a mean-field microkinetic model on RPBE//rev-vdW-DF2 (worse than guessing on published processes) gives thermal ALD of PtSi on Si-terminated PtSi(011) (axes b < a < c) from Pt(CH3)3Cp, then SiCl4, then H2 (doses: 10 Pa for 2 s then 100 Pa for 10 s then 100 Pa for 10 s, with 5 s purges) (remark: this model missed its lab check; the model has no sink for the precursor's carbon, so any that stays limits growth; saturation is unsure, as dense layers rebuild the surface; no growth of PtSi; that may be false, as this functional puts deposition too far uphill) a net Pt growth per cycle at 400 °C of 0.00 atoms/nm² and a net Si growth per cycle at 400 °C of 0.00 atoms/nm².